Computed values

crystal; system; theory; remark; result
reaction 3 Rh(Me-amd)(CO)2(g) + 2 Si2H6(g) → Rh3Si4(s) + 3/2 CH3CHNCH3(g) + 3/2 CH3NCCH2(g) + 3 HCN(g) + 6 CO(g) + 9 H2(g); Me-amd: N,N'-dimethylacetamidinate; ωB97M(2) with measured sublimation enthalpies and rev-vdW-DF2's formation energy of the solid; the same calculation in ωB97M-V missed its lab check; reaction enthalpy at 298 K 2.39 eV
amorphous InGaZnO4 of low density (5.53 g/cm³); O atom (bonded to 3 Ga and 1 Zn at 1.85 to 2.43 Å), defect-free, quenched sample 7; r2SCAN with semicore states; "such values missed their lab check; a learned potential made the glass"; quadrupole coupling C_Q of ¹⁷O 3.21 MHz
Cl substituting for Si at the (101) twin boundary in MnP-type NiSi; substituting on the most compressed Si site, one solute atom per 1.01 nm²; r2SCAN meta-GGA; not checked against measurements; segregation energy from a substitutional site in bulk NiSi (negative if bound) -0.02 eV
corundum (aluminum oxide); Ru-on-Al substitution (RuAl), spin-polarized, total moment 2 μB at charge state -3 and 1 μB at charge state -4, not the lowest-energy structure but a metastable one at charge state -3; HSE06 hybrid DFT; "one charge is never the lowest (negative U); an unsure charge correction; one vibration describes it poorly; such barriers missed their lab check, and real ones can be far lower"; classical capture barrier from the configuration-coordinate curves (electron capture at charge -3) 1.64 eV